{"compound": "In6Ga", "space_group": "#123", "method": "r2SCAN", "net magnetization [Bohr magnetons per atom]": 0.00}